DFT results

formula, space group, theory, result
AgAsF7, Imma, r2SCAN meta-GGA, n-type DOS effective mass 7.4 m_0; effective density of states for electrons at T = 300 K 5.1e+20 cm⁻³; E(next same-spin CB) − E(lowest CB) 4.08 eV; mh* 13 m_0; hole density-of-states effective mass 21 m_0; effective valence band density of states (300 K) 2.5e+21 cm⁻³
Tl5CmS4, C2/m, r2SCAN+rVV10, n-type DOS effective mass 1.3 m_0; effective density of states for electrons at T = 300 K 3.8e+19 cm⁻³; E(next same-spin CB) − E(lowest CB) 0.81 eV; mh* 0.44 m_0; hole density-of-states effective mass 0.50 m_0; effective valence band density of states (300 K) 8.9e+18 cm⁻³
V2TiGaO6, R3, r2SCAN+U, n-type DOS effective mass 5.8 m_0; effective density of states for electrons at T = 300 K 3.5e+20 cm⁻³; E(next same-spin CB) − E(lowest CB) 0.50 eV; mh* 11 m_0; hole density-of-states effective mass 11 m_0; effective valence band density of states (300 K) 8.7e+20 cm⁻³
MnCaF6, C2/m, r2SCAN+U, n-type DOS effective mass 12 m_0; effective density of states for electrons at T = 300 K 1.1e+21 cm⁻³; E(next same-spin CB) − E(lowest CB) 0.00 eV; mh* 10 m_0; hole density-of-states effective mass 9.5 m_0; effective valence band density of states (300 K) 7.3e+20 cm⁻³
Y3CrSe6, Pnnm, r2SCAN meta-GGA, n-type DOS effective mass 0.28 m_0; effective density of states for electrons at T = 300 K 3.8e+18 cm⁻³; E(next same-spin CB) − E(lowest CB) 0.23 eV; ΔE from CBM to opposite-spin CBM 0.24 eV; mh* 0.55 m_0; hole density-of-states effective mass 0.47 m_0
Ag2CeK2Se4, C2/m, r2SCAN+rVV10, n-type DOS effective mass 27 m_0; effective density of states for electrons at T = 300 K 3.4e+21 cm⁻³; gap to the next-higher conduction band 0.00 eV; mh* 1.2 m_0; hole density-of-states effective mass 2.6 m_0; effective valence band density of states (300 K) 1.1e+20 cm⁻³
NpCr2K2S6, C2/m, r2SCAN meta-GGA, n-type DOS effective mass 1.6 m_0; effective density of states for electrons at T = 300 K 4.9e+19 cm⁻³; E(next same-spin CB) − E(lowest CB) 0.42 eV; ΔE from CBM to opposite-spin CBM 0.91 eV; mh* 8.4 m_0; hole density-of-states effective mass 7.8 m_0
Bi3AsO7, C222_1, r2SCAN meta-GGA, n-type DOS effective mass 0.54 m_0; effective density of states for electrons at T = 300 K 1e+19 cm⁻³; gap to the next-higher conduction band 0.52 eV; mh* 1.5 m_0; hole density-of-states effective mass 3.0 m_0; effective valence band density of states (300 K) 1.3e+20 cm⁻³
C4H8Cl2O2Sn, P2_1/c, r2SCAN+rVV10, n-type DOS effective mass 1.9 m_0; effective density of states for electrons at T = 300 K 6.6e+19 cm⁻³; gap to the next-higher conduction band 0.00 eV; mh* 5.1 m_0; hole density-of-states effective mass 6.4 m_0; effective valence band density of states (300 K) 4.1e+20 cm⁻³
In2GaCrBr6, R-3, r2SCAN+U+rVV10, n-type DOS effective mass 4.3 m_0; effective density of states for electrons at T = 300 K 2.3e+20 cm⁻³; E(next same-spin CB) − E(lowest CB) 0.04 eV; mh* 0.46 m_0; hole density-of-states effective mass 0.80 m_0; effective valence band density of states (300 K) 1.8e+19 cm⁻³
V3Mg4CaO12, Cc, r2SCAN+U, n-type DOS effective mass 15 m_0; effective density of states for electrons at T = 300 K 1.5e+21 cm⁻³; E(next same-spin CB) − E(lowest CB) 0.00 eV; ΔE from CBM to opposite-spin CBM 0.02 eV; mh* 47 m_0; hole density-of-states effective mass 12 m_0
K2MnHfSe4, P2/m, r2SCAN+rVV10, n-type DOS effective mass 1.4 m_0; effective density of states for electrons at T = 300 K 4.1e+19 cm⁻³; E(next same-spin CB) − E(lowest CB) 0.43 eV; mh* 1.5 m_0; hole density-of-states effective mass 3.4 m_0; effective valence band density of states (300 K) 1.6e+20 cm⁻³